Calculated properties

Task: estimate the RPBE at r2SCAN's lattice result for the complex formed by a Si-site vacancy and P at the Si position (VSi–PSi) in O₄SiZr [No. 141] (q = -3, point group Cs).
Answer: ⟨d(P–O)⟩ over 4 O neighbors of the defect P 1.546 angstrom